Within r2SCAN+rVV10 with HSE06 band edges, P4/nmm Ba2OTe(001) on I-42d CuBSe2(110) is found to have a valence offset (film less substrate) of 0.640 eV and a conduction offset (film less substrate) of 0.711 eV.

Within r2SCAN+rVV10 with HSE06 band edges, BiScO₃(010) covered by InGaAs₂(112) [zincblende (110)] is found to have a valence offset (film less substrate) of 2.08 eV and a conduction offset (film less substrate) of -0.947 eV.

GaAs(110) covered by Sb₂S₃(100) was studied in r2SCAN+rVV10 with HSE06 band edges, where its valence offset (film less substrate) equals -1.39 eV and its conduction offset (film less substrate) equals -0.909 eV.

In experiments on the interface of SiC with ZnO (wurtzite), the valence band offset is 1.38 eV (in size, film, on 6H-SiC, type-II, XPS). In experiments on the interface of ZnO with SiC (4H), the conduction band offset is 1.5 eV (in size, (0001) face, type II, 8 degree miscut substrate, photoemission). SiC(111)B [F4̄3m] covered by ZnO(101̄0) was studied in r2SCAN+rVV10 with HSE06 band edges, where its valence offset (film less substrate) equals -2.28 eV and its conduction offset (film less substrate) equals -1.98 eV.

Within r2SCAN+rVV10 with HSE06 band edges, Sr₂B₂O₅(001) covered by Xe(110) is found to have a valence offset (film less substrate) of -1.88 eV and a conduction offset (film less substrate) of -1.07 eV.

KF(100) covered by Ba₃P₄(110) was studied in r2SCAN+rVV10 with HSE06 band edges, where its valence offset (film less substrate) equals 5.46 eV and its conduction offset (film less substrate) equals -1.87 eV.

Within r2SCAN+rVV10 with HSE06 band edges, Fm-3m Mg2Si(110) on Fm-3m MgO(100) is found to have a valence offset (film less substrate) of 3.33 eV and a conduction offset (film less substrate) of -2.82 eV.

Immm Rb2PtS2(001) on Cmce BaSiN2(010) was studied in r2SCAN+rVV10 with HSE06 band edges, where its valence offset (film less substrate) equals -1.07 eV and its conduction offset (film less substrate) equals -2.80 eV.

P41212 SiO2(100) on R-3m RbLuO2(10-14) was studied in r2SCAN+rVV10 with HSE06 band edges, where its valence offset (film less substrate) equals -3.43 eV and its conduction offset (film less substrate) equals -1.04 eV.

Within r2SCAN+rVV10 with HSE06 band edges, Ba₂CaWO₆(110) covered by LaCuOSe(100) is found to have a valence offset (film less substrate) of 2.50 eV and a conduction offset (film less substrate) of 0.878 eV.

Within r2SCAN+rVV10 with HSE06 band edges, BaS₃(101) covered by CaIn₂P₂(0001) is found to have a valence offset (film less substrate) of 2.01 eV and a conduction offset (film less substrate) of 0.697 eV.

Within r2SCAN+rVV10 with HSE06 band edges, InS(010) covered by In₆S₇(001) is found to have a valence offset (film less substrate) of 0.476 eV and a conduction offset (film less substrate) of -0.706 eV.